Simulation summary

Task: estimate the r2SCAN+rVV10//rev-vdW-DF2 result for the reaction Ta(Cp)* → Ta(cyclo[CCHCHCHCH])* + H* on Si-terminated TaSi2(10-12) precovered with 11.8 Si per nm² (periodic surface cell of 1.53 square nanometres) (remark: this method puts whole depositions too far uphill).
Answer: reaction energy with each species adsorbed separately 0.13 eV

Q: What does DD-PBE0 on HSE06 geometries give for Co on the Al site in sapphire (alumina) (charge -2, spin 1, about C3 symmetry, nucleus: O with 3 Al at 1.77 to 1.87 Å and 1 Co at 2.04 Å, 2.04 Å from the atom with the most spin, mean of 3 alike)?
A: The isotropic hyperfine interaction with the oxygen-17 nucleus is -12.9 MHz, the anisotropic ¹⁷O hyperfine coupling constant b (A∥ = a + 2b) is -2.44 MHz, the ¹⁷O C_Q is 2.28 MHz and the site spin magnetisation (Voronoi-cell integration) is 0.013 electrons.

Q: What does RPBE give for In cluster with 5 atoms on Rh(111) (prior to any reaction with the substrate) (remark: the same calculation in r2SCAN+rVV10 missed its lab check; the program warned about an electronic state)?
A: The energy of the heaped or upright form relative to the flat-lying form is 0.84 eV.

Q: What does r²SCAN give for AlAs [F-43m] (in biaxial tension in (111), equal strains in the plane, free along its normal)?
A: The mean in-plane Cauchy stress at a biaxial strain of 12% is 12.8 GPa, the mean in-plane Cauchy stress at a biaxial strain of 14% is 13.6 GPa, the mean in-plane Cauchy stress at a biaxial strain of 16% is 14.1 GPa, the mean in-plane Cauchy stress at a biaxial strain of 18% is 14.5 GPa, the mean in-plane Cauchy stress at a biaxial strain of 20% is 14.6 GPa and the mean in-plane Cauchy stress at a biaxial strain of 22% is 14.6 GPa.